Task: estimate the PBEsol + Landauer transport result for Ni at the Σ7 (321) symmetric tilt boundary with a [-111] tilt axis in bcc molybdenum (substituting for Mo, 1.08 solute atoms per nm²) (remark: the same calculation in r2SCAN missed its lab check on pure metals' clean boundaries; may not be converged).
Answer: ΔRA relative to the clean boundary 0.077 fΩ m², resistance–area product (RA) 0.816 fΩ m², mean electron reflection probability 50.1 % and ballistic Landauer conductance per unit area 0.6146 ×10¹⁵ S/m²

Q: What does ωB97X-D3(BJ) give for the reactant complex of the gas-phase protolysis MoOCl3F + HF → MoOCl2F2 + HCl (singlet)?
A: The entropy minus the summed entropies of the isolated reactants, all at 1 bar and 298 K is -120.5 J/(mol K) and the total Hirshfeld charge of the reactant 1 fragment is -0.08 e.

Q: What does DFT (r2SCAN) give for self-trapped holes (a peroxide at charge +2) in amorphous In-Ga oxide (In:Ga = 1:5) (on atoms within a few Å of an O site at the top of the valence band, originally bonded to Ga at 1.85 Å, Ga at 1.90 Å, In at 2.23 Å) (remark: a learned potential made the glass; not checked against measurements, and a related check on crystals missed; a single hole may be bound too weakly; one site in one model)?
A: The (2+/+) defect level below the bottom of the conduction band is 1.92 eV, the (+/0) defect level below the bottom of the conduction band is 2.09 eV, the (2+/+) defect level above the top of the valence band is 0.23 eV and the (+/0) defect level above the top of the valence band is 0.06 eV.

Q: What does RPBE give for tetragonal pentamolybdenum trisilicide [I4/mcm] (W5Si3-type structure, in tension along [100], other stresses relaxed)?
A: The true tensile stress at 1% strain is 3.17 GPa, the true tensile stress at 2.5% strain is 7.37 GPa, the true tensile stress at 5% strain is 13.0 GPa, the true tensile stress at 7.5% strain is 17.0 GPa, the true tensile stress at 10% strain is 19.8 GPa and the true tensile stress at 12.5% strain is 21.4 GPa.

Task: estimate the r²SCAN+rVV10 on rev-vdW-DF2 geometries result for an ordered monolayer of the phosphonic acid C11H25O4P (R-PO(OH)2 → RPO3H* + ½ H2, R = 11-hydroxyundecyl) on clean TiN(100) surface (remark: this kind of calculation missed its lab check).
Answer: packing density with the lowest energy per molecule among 3.2, 3.74 and 4.48 4.48 molecules/nm²

Task: estimate the r²SCAN ΔSCF on HSE06 geometries result for a Si atom (bonded to 3 C at 1.86 to 1.97 Å; 1.9 Å from the defect's centre; 6.4 Å into the 4H-SiC from the interface at the C face (000-1) of 4H-SiC) at a C vacancy (charge 0; 6.4 Å into the 4H-SiC from the interface at the Si face (0001) of 4H-SiC) in a stack of SiO2 on the polar faces of 4H-SiC (remark: atoms' shifts narrowly missed their lab check; one small model of the interface; the frozen core made Si's shifts 12% too large in test molecules).
Answer: Si 2p CLS vs. the mean BE inside defect-free 4H-SiC -0.48 eV

Q: What does HSE06-D3(BJ)//r²SCAN+rVV10 give for the reaction Br* + H* → HBr(g) (recombinative desorption) at the two atoms of the upper terrace's last dimer (Si-Br and Ge-H) on otherwise adsorbate-free Si(001)-(2×1) slab containing rebonded SB steps (4.73 nm² cell) (remark: r2SCAN+rVV10 missed its lab check on barriers; a structure isn't fully relaxed; no saddle was found; other bonds change too; the steps were kept buckled, though a level form with spins is lower in some methods)?
A: The activation energy is 2.48 eV and the maximum uphill energy along the full pathway through desorption, from any state to any later one is 2.48 eV.

Task: estimate the DFT (r2SCAN) result for cubic elemental ruthenium [Fm-3m] (under a constant hydrostatic pressure of 4 GPa, in tension along [100], other stresses relaxed, stress and strain counted from the hydrostatic state) (remark: past the first instability in r2SCAN).
Answer: H(ε = 22.5%) − H(ε = 0) in tension 569.9 meV/atom, H(ε = 25%) − H(ε = 0) in tension 667.1 meV/atom, H(ε = 27.5%) − H(ε = 0) in tension 762.6 meV/atom, H(ε = 30%) − H(ε = 0) in tension 856.9 meV/atom and H(ε = 32.5%) − H(ε = 0) in tension 948.3 meV/atom

Q: What does hybrid DFT (HSE06) give for Ge on Zn's site in MgZn7Se8 [F-43m] (an ordered alloy, on the 4b site with 4 Se neighbours at a mean 2.47 Å)?
A: The E_ZPL (hole capture, initial charge 0) is 1.34 eV, the relaxation energy E_rel (hole capture, initial charge 0) is 0.43 eV, the average phonon energy for hole capture in charge state 0 is 21 meV, the Huang–Rhys factor (lower bound) for hole capture in the 0 charge state is 21.0, the ΔE_b (classical, nonradiative hole capture, q = 0) is 0.48 eV and the emission maximum assuming radiative hole capture by a center of charge 0 is 0.91 eV.

Q: What does harmonic transition-state theory on rev-vdW-DF2 give for the reaction Si2H6* → 2 SiH3* on Si-terminated tetragonal WSi2(112) precovered with 14.5 Si per nm² (1.24 nm² cell) (remark: this method missed its lab check on clean surfaces' barriers; the surface itself rearranges; the layer rearranges into a lower form than its reference; an adsorbed state may be short-lived; the search may have missed a lower arrangement of the layer)?
A: The decadic logarithm of the forward rate coefficient in s⁻¹ at 200 °C is 0.6, the decadic logarithm of the forward rate coefficient in s⁻¹ at 300 °C is 2.4 and the decadic logarithm of the forward rate coefficient in s⁻¹ at 400 °C is 3.7.

Task: estimate the PBEsol on HSE06 geometries result for a C–Mg defect pair (C_Al–Mg_Al) in α-aluminum(III) oxide (charge +2, spin 1, about C1 symmetry, nucleus: Mg with 6 O at 1.94 to 2.25 Å, part of the defect, 1.97 Å from the atom with the most spin) (remark: the isotropic part lacks core polarization).
Answer: isotropic HFCC of magnesium-25 1.13 MHz and b(²⁵Mg) = (A∥ − a)/2 -0.14 MHz

Q: What does ωB97M-V//ωB97X-D3(BJ) give for the vapor-phase conversion of SiH₃N(CH₃)₂ and Ga(CH₃)₃ into SiH₂(CH₃)(N(CH₃)₂) and GaH(CH₃)₂ via exchange of ligands?
A: The Eckart-barrier tunneling enhancement factor at the highest saddle point at 100 °C is 1, the Eckart-barrier tunneling enhancement factor at the highest saddle point at 200 °C is 1, the Eckart-barrier tunneling enhancement factor at the highest saddle point at 300 °C is 1 and the Eckart-barrier tunneling enhancement factor at the highest saddle point at 400 °C is 1.

Task: estimate the HSE06 on r²SCAN geometries result for a hydroxyl's H at interstitial H (charge -1; with two electrons trapped on metals) in amorphous In-Ga-Zn oxide (In:Ga:Zn = 2:1:3) (remark: such values missed their lab check, which had only other elements; a learned potential made the glass; most sites may ionize in a larger cell; some sites aren't minima in HSE06; most sites include a lasting rearrangement of the glass; most sites are probably less stable than at charge +1).
Answer: mean absolute value of C_Q(H-2) over the 4 sites where its O neighbour is bonded to 3 Zn 0.206 MHz

Q: What does LDA on r²SCAN+rVV10 geometries give for bulk rock salt (Fm-3m) GaN (remark: not checked against measurements)?
A: The total energy minus that of bulk wurtzite (B4, P63mc) is 872.5 meV per cation.

Q: What does r²SCAN + T-matrix give for Ca on a lattice site in germanium (charge -2, Ca relaxed off the site, like an interstitial beside a vacancy) (remark: not checked against measurements)?
A: The lowest phonon scattering resonance frequency (sharp or broad) from phase-shift analysis is 1.5 THz.

Q: What does HISS give for a Li–Li defect pair (Li_Zn–Li_Zn) in monoclinic indium gallium zinc oxide [P2/m] (with its cations ordered, net spin 1 μB at charge -1 and 0 μB at charge -2) (remark: the pair isn't bound at some charges; the carrier changes its orbital on the way; from an extrapolated curve; such barriers missed their lab check, and real ones can be far lower)?
A: The classical barrier for hole capture at charge state -2 (configuration-coordinate diagram) is 0.00 eV.

Task: estimate the CCSD(T) with measured sublimation enthalpies result for the reaction W(CO)6(g) + 4 CH3CH2OH(g) → W(s) + 6 CH3CHO(g) + 2 CO2(g).
Answer: Δ_rH(298 K) 1.14 eV

Q: What does HISS give for an O vacancy capturing one H in amorphous In-Ge-O (In:Ge = 5:1) (remark: a learned potential made the glass; not checked against measurements; leaves out levels buried in the valence band; some of its traps are shallow in r2SCAN, and may ionise in a larger cell)?
A: The inter-site standard deviation of the occupied defect-state Kohn-Sham eigenvalue, charge -1 is 0.46 eV.

Task: estimate the ωB97M-V//r²SCAN+rVV10 with a CCSD(T) cluster correction result for the reaction SiHCl3(g) + H* → SiHCl2* + HCl(g) (exchange with a surface group; the molecule's Si atom gives one of its own H atoms to the leaving group, and takes the surface's) at a surface Sn atom next to Ge on (2×1) phase of H-covered Ge(001) (2.56 nm² cell) (remark: not checked against measurements).
Answer: activation energy from an intermediate 1.95 eV, E_TS relative to separated reactants 1.57 eV, reverse activation energy from the adsorbed products 1.39 eV and maximum uphill energy along the full pathway through desorption, from any state to any later one 1.96 eV

Q: What does r²SCAN+rVV10 give for substitutional Sn at the Co site of the coincident-site heterointerface between Si-terminated CoSi₂(111) and a two-layer graphene stack (one solute atom per 1.10 nm², matched at 3:7 surface cells, rotated by 10.9°, graphene strained by 0.1% and 0.1%) (remark: not checked against measurements; an idealized interface, with no sites tried inside the graphene)?
A: The energy of the solute at its most stable segregation site minus that on a substitutional site in bulk CoSi₂ is -2.73 eV.

Q: What does hybrid DFT (HSE06) give for an As dangling bond (backed by one As, one Ga and one In) near the interface of Al2O3 on As-terminated In0.5Ga0.5As(001) (1.3 Å into the In0.5Ga0.5As from interface 1, the upper As-terminated (001) face of In0.5Ga0.5As against Al2O3, total charge 0, reaction: among the atoms of As-H + HCl, a step that breaks As-H and As-H and forms H-H) (remark: one path at one site in one model; not checked against measurements)?
A: The initial-state energy relative to the isolated neutral passivated site and gas-phase HCl is -0.63 eV and the energy of the reaction end point, taking the isolated charge-neutral passivated site plus HCl(g) as zero is 0.27 eV.

Q: What does transition-state theory on rev-vdW-DF2//r²SCAN+rVV10 give for the etch step (*O)3SiCl + HF(g) + HF(g) → (*O)2SiClF + *OH + HF(g) (HF breaking the Si-O back bond, with a second HF as the proton's relay) on low-cristobalite SiO₂(101) surface with 4.9 Cl per 100 Å² (1.63 nm² cell) (remark: r2SCAN+rVV10 missed its lab check on barriers; the products lie above the transition state)?
A: The log₁₀ of the surface reaction rate constant k (s⁻¹) from the adsorbed state at 25 °C is -6.0, the log₁₀ of the surface reaction rate constant k (s⁻¹) from the adsorbed state at 250 °C is 1.5 and the log₁₀ of the surface reaction rate constant k (s⁻¹) from the adsorbed state at 600 °C is 5.5.

Q: What does r²SCAN ΔSCF on r²SCAN+rVV10 geometries give for a surface Ti atom (bonded to 6 Si, and to O, Cl and Mo of the adsorbate; 0.1 Å above the adsorbate-free surface's top heavy atom) beside reacted MoOCl4 (split into Cl2Mo (on Si and Ti), O (on Si and Ti) and 2 × Cl (on Ti)) on bare C54-TiSi2(001) (coverage 0.64 per nm²) (remark: its lab check passed, but had no case like this; the thin slab distorts; the surface is metastable, as it has a lower form; its calibration, in a metal, may not carry over; other products may be lower)?
A: The Ti 2p3/2 BE (vs. E_F, one-point calibration to experiment) is 454.12 eV.

Q: What does PBEsol ΔSCF on r²SCAN+rVV10 geometries give for an O atom (bonded to C) of intact adsorbed CO on monoclinic HfO₂(001) after fluorination, with 7.6 F atoms/nm² in bridge sites (coverage 0.95 per nm²) (remark: not checked against measurements; one of several forms of this termination; the surface is metastable, as it has a lower form; less sure, as electrons probably drifted into a level that the hole pulls down)?
A: The O 1s XPS chemical shift referenced to the O atom bonded to C in the free CO molecule is -1.36 eV.

Task: estimate the hybrid DFT (HSE06) result for a Cr substitutional on Zn in cubic Zn₄SeS₃ [P-43m] (an ordered alloy) (remark: less sure for a partly filled d or f shell; the host's gap may be too narrow; this method missed its lab check).
Answer: (+/0) defect level above the top of the valence band 0.73 eV, (+/0) defect level below the bottom of the conduction band 2.30 eV, (0/−) defect level above the top of the valence band 2.49 eV and (0/−) defect level below the bottom of the conduction band 0.54 eV

Q: What does DFT (r2SCAN) give for a B–vacancy defect pair (B_Si–V_O) in tetragonal hafnium(IV) silicate [I4₁/amd] (charge +1, Cs symmetry, local vibrational mode: the highest of 3) (remark: its lab check passed, but had no case like this)?
A: The isotopic shift Δν in the harmonic approximation (¹⁰B relative to ¹¹B at the B atom of the defect) is 42.4 cm-1 and the change in harmonic vibrational frequency on ¹⁸O labelling of one ¹⁶O lying 1.39 Å from the B of the defect is -7.8 cm-1.

Q: What does hybrid DFT (HSE06) give for a Li–Zn defect pair (Li_Al–Zn_Al) in aluminium nitride (charge -1, spin 1, about Cs symmetry, nucleus: Li with 4 N at 1.92 to 2.23 Å, part of the defect, 2.23 Å from the atom with the most spin)?
A: The A(⁷Li) principal value (smallest in magnitude) is 0.89 MHz, the A(⁷Li) principal value (middle in magnitude) is -1.72 MHz and the ⁷Li principal hyperfine coupling constant of largest magnitude is -5.68 MHz.

Q: What does HSE06 on r²SCAN geometries give for an O atom (bonded to 3 Ga; 3.94 Å from the defect) at interstitial H (charge -1; as a hydroxyl; nearest metals Zn at 2.3 Å, Ga at 2.5 Å, Ga at 3.1 Å, Zn at 3.4 Å and Ga at 3.4 Å) in amorphous gallium zinc oxide with an atomic Ga:Zn ratio of 2:1 (remark: such values missed their lab check; a learned potential made the glass; metals trap two of the electrons)?
A: The electric quadrupole coupling constant C_Q of the O-17 nucleus is 3.96 MHz.

Q: What does PBEsol + non-self-consistent spin-orbit coupling on rescaled r²SCAN geometries give for a free-standing 1.2 nm thick (10-10) film of Al3Ir [P63/mmc] (10 atomic layers, both faces Al-terminated, 300 K, current along [0001]) (remark: not checked against measurements; partly reconstructed from the ideal cut)?
A: The ballistic conductance divided by width (G_b/W) is 2.39 G₀/nm, the Sharvin conductance per unit area is 0.154 ×10¹⁵ S/m², the (G_bal/A)/(G_bal/A)_bulk is 0.407 and the relative conductivity σ/σ_bulk (constant-τ approximation, same τ for both) is 0.179.

Q: What does DFT-PBEsol give for a 5-atom Nb cluster on bare β-Mo2N(001) (lowest heaped or upright form)?
A: The smallest Nb-Nb separation within the cluster is 2.52 Å, the nearest-neighbor distance to a surface N atom is 2.02 Å, the total Bader charge of the cluster is 1.48 e, the Hirshfeld net spin population N↑ − N↓ of the cluster is 0.0 μ_B and the adhesion energy of the cluster to the support, without cluster relaxation energy (positive = attractive) is 17.49 eV.

Task: estimate the DFT (r2SCAN) result for diffusion of the pair of substitutional Nb and a vacancy on Al sites in bulk CsCl-type IrAl (remark: not checked against measurements).
Answer: E_m 3.89 eV

Task: estimate the HSE06 on r²SCAN geometries result for Cd_Al at the Al core of the 90° Shockley partial dislocation in cubic aluminium antimonide [F-43m] (Burgers vector 1/6⟨112⟩, line along ⟨110⟩, glide plane (111), core structure: glide set, with the double-period reconstruction, one defect per 17.5 Å of line) (remark: the same calculation in r2SCAN missed its lab check in Si; includes the potential of a charged line, which depends on the cell).
Answer: binding energy to the dislocation in charge state -1 (positive = attractive) 0.08 eV